Simulation summary

At the GAM level, Li2HAsS4 (P1) shows a hole eff. mass (directional harmonic avg.) of 1.730 m_e. According to GGA-PBEsol, MnK<sub>2</sub>F<sub>4</sub> (Fmmm) (lattice fixed to that of Rb<sub>2</sub>MnF<sub>4</sub>) (remark: doubtful) has a hole eff. mass (directional harmonic avg.) of 6.249 m_e.